When the (10-11) facet of Ir3Ru (P6_3/mmc, no. 194) (thickness t = 9.6 Å) is calculated with LDA, the electronic DOS in a window of about ±0.2 eV centered on the Fermi energy is 1.198 states/eV per atom.

When Pd2PtTe3Se3 (P3m1, no. 156) is calculated with BEEF-vdW, the electronic DOS in a window of about ±0.2 eV centered on the Fermi energy is 0.457 states/eV per atom.

We ran HSE06 on IrSc6As2 (P-62m, no. 189) and found that its electronic DOS in a window of about ±0.2 eV centered on the Fermi energy is 0.808 states/eV per atom.

We ran r2SCAN on the (0 0 1) facet of IrNb (P2_1/m, no. 11) (thickness t = 14.6 Å) and found that its electronic DOS in a window of about ±0.2 eV centered on the Fermi energy is 0.691 states/eV per atom.